First-principles data

When CuPt-ordered In0.5Ga0.5As (-1% equibiaxial strain in (0001)) is calculated with PBE, the min. optical phonon freq. at Γ (imag. as negative) is 48.44 cm^-1. We ran PBEsol on SnSi2O6 (C2) (+1.5% uniaxial strain along [100]) and found that its min. optical phonon freq. at Γ (imag. as negative) is 106.1 cm^-1. We ran PBE on La1 O3 Y1 (P3m1) (uniaxially strained by +1.2% along [1-100]) and found that its min. optical phonon freq. at Γ (imag. as negative) is 111.6 cm^-1, its mean clamped-ion dielectric constant is 4.604 and its zero-frequency electronic refractive index (directional average) is 2.146. When Nb1 O6 Ru1 Sr2 (I4/m) is calculated with MACE-MPA-0 (machine-learned potential), the min. optical phonon freq. at Γ (imag. as negative) is -44.94 cm^-1. When CuAu-ordered InGaSb2 (P-4m2) is calculated with PBEsol, the min. optical phonon freq. at Γ (imag. as negative) is 41.65 cm^-1. We ran PBE on Bi1 Cl1 Se1 (Pnma) (at p = 3 GPa) (remark: doubtful: the cell's symmetry or starting geometry may have kept it from a lower structure) and found that its min. optical phonon freq. at Γ (imag. as negative) is 17.06 cm^-1, its mean clamped-ion dielectric constant is 7.842 and its zero-frequency electronic refractive index (directional average) is 2.800. When ordered Ge0.75Sn0.25 (P3m1) is calculated with PBEsol, the min. optical phonon freq. at Γ (imag. as negative) is 36.98 cm^-1. When Sc3CdC (Pm-3m) is calculated with PBEsol, the min. optical phonon freq. at Γ (imag. as negative) is 123.9 cm^-1. We ran PET-OMat-S (machine-learned potential) on ordered CdS0.5Te0.5 (P-4m2) (+1% equibiaxial strain in (110)) and found that its min. optical phonon freq. at Γ (imag. as negative) is 41.89 cm^-1. When Al3 B1 Sb4 (Amm2) is calculated with PET-MAD-S 1.6 (machine-learned potential), the min. optical phonon freq. at Γ (imag. as negative) is 46.13 cm^-1. We ran rVV10 on Ga1 In3 S1 Se3 (P3m1) (at p = 1 GPa) and found that its min. optical phonon freq. at Γ (imag. as negative) is 21.12 cm^-1. We ran MACE-MPA-0 (machine-learned potential) on Pd1 Si1 V6 (Pm-3) and found that its min. optical phonon freq. at Γ (imag. as negative) is 112.1 cm^-1. When sellaite (MgF2) (uniaxially strained by -4.5% along [100]) is calculated with WC, the min. optical phonon freq. at Γ (imag. as negative) is 73.46 cm^-1. We ran PET-OMAD-S (machine-learned potential) on K2 O6 Ta1 V1 (Fm-3m) and found that its min. optical phonon freq. at Γ (imag. as negative) is -216.2 cm^-1. When hcp Ir (P63/mmc) (+1% equibiaxial strain in (0001)) is calculated with PBEsol, the min. optical phonon freq. at Γ (imag. as negative) is 126.6 cm^-1. We ran PBE on NaNO2 (Imm2) (+0.8% uniaxial strain along [010]) and found that its min. optical phonon freq. at Γ (imag. as negative) is 126.3 cm^-1. We ran PBE on C3 Pb1 Si2 (Imm2) (uniaxially strained by +1.6% along [010]) and found that its min. optical phonon freq. at Γ (imag. as negative) is 154.9 cm^-1. When ordered CuSe0.5Te0.5 (P-6m2) is calculated with PET-OMAD-S (machine-learned potential), the min. optical phonon freq. at Γ (imag. as negative) is 94.10 cm^-1. When rock-salt HfC (Fm-3m) (+0.5% biaxial strain in the (001) plane) is calculated with PBE, the min. optical phonon freq. at Γ (imag. as negative) is 411.6 cm^-1. When Be3 O4 Zn1 (Amm2) is calculated with PBE, the min. optical phonon freq. at Γ (imag. as negative) is 110.4 cm^-1. We ran PET-OMAD-S (machine-learned potential) on WCu (P4/mmm) (-3% biaxial strain in the (001) plane) and found that its min. optical phonon freq. at Γ (imag. as negative) is 142.6 cm^-1. We ran vdW-DF-cx on 1T-TiTe2 and found that its min. optical phonon freq. at Γ (imag. as negative) is 99.13 cm^-1. We ran PET-OMat-S (machine-learned potential) on Cd1 Hg1 Te5 Zn3 (Cm) and found that its min. optical phonon freq. at Γ (imag. as negative) is 26.65 cm^-1. We ran PBE on P3 Sn1 (R-3m) (+4.5% axial strain along [0001] at fixed cross-section) and found that its min. optical phonon freq. at Γ (imag. as negative) is 72.39 cm^-1.